Simulation summary

| compound | space group | system | theory | remark | result |
|---|---|---|---|---|---|
| monoclinic SnPd3Ag2 | C2/m, monoclinic | - | GGA-PBEsol | - | computed energy band gap 0.00 eV |
| orthorhombic Cu3Co | Cmmm, orthorhombic | - | EAM (force field) | - | lowest ω_opt(Γ) (< 0 if imaginary) 111.0 1/cm |
| rhombohedral CuNi2Co2 | R3m, rhombohedral | - | EAM (force field) | without LO-TO splitting | highest phonon wavenumber at q = 0 (without LO–TO splitting) 302 1/cm |
| monoclinic C12H12S4 | P21/c, monoclinic | - | r2SCAN+D4 | - | conduction-band effective mass 2.91 m0 |
| Ge7Si | P-4m2 | -2.4% biaxial strain in the (001) plane | GW (G0W0 from PBE) | - | computed energy band gap 0.61 eV |
| orthorhombic HfScNO2 | I212121, orthorhombic | - | mBEEF | - | harmonic mean of the directional hole effective masses 0.952 m0 |
| Ga4AlP2As3 | Imm2 | - | GGA-PBEsol | - | onset energy of strong light absorption (abs. coeff. 10/μm) 2.131 eV; spectral reflectance at 589 nm 38.18 %; real refractive index (589 nm) 4.185; real refractive index (193 nm) 1.117; optical constant k at λ = 193 nm 2.641 |
| trigonal Ag3Pt6Ru | P3m1, trigonal | - | MACE-MPA-0 (machine-learned potential) | - | ΔHf 0.03 eV atom⁻¹ |
| rhombohedral ordered AlAs0.25Sb0.75 | R3m, rhombohedral | - | HSE | - | computed energy band gap 1.08 eV |
| rhombohedral LaLiSe2 | R-3m, rhombohedral | - | MACE-MPA-0+D3(BJ) (machine-learned potential) | - | stiffness matrix element C44 18.89 GPa; VRH Poisson's ratio 0.285; longitudinal sound speed in the polycrystalline material 3.727 km/s; transverse acoustic velocity vT in polycrystalline form 2.045 km/s; Debye temperature from elastic constants 232.7 K |
| tetragonal InCd2Sc3 | P4/mmm, tetragonal | (100)-plane biaxial strain: +2.4% | PET-OMat-S (machine-learned potential) | - | strain-induced change in total energy 4.488 meV atom⁻¹; mean in-plane stress (negative in compression) 1.369 GPa |
| Ba2SO | Pnnm | - | GGA-PBEsol | - | atomic volume 26.5 Å³/atom |